Sb4TeSe5 [Cm] | r²SCAN+D3(BJ) | average Sb-site bond length (6 nearest neighbors): 2.914 angstrom
MgCa3PSbI2 [Pm] | r2SCAN | average Sb-site bond length (6 nearest neighbors): 3.022 angstrom
Sb4SeTe5 [C2/m] | r2SCAN | average Sb-site bond length (6 nearest neighbors): 3.078 angstrom
aluminum antimonate [P2/c] | r2SCAN | average Sb-site bond length (6 nearest neighbors): 1.994 angstrom
MoSbAs [C2/m] | r2SCAN | average Sb-site bond length (6 nearest neighbors): 2.815 angstrom
LiNa3Cs2SbAs [Pm] | HSE06 | average Sb-site bond length (6 nearest neighbors): 3.097 angstrom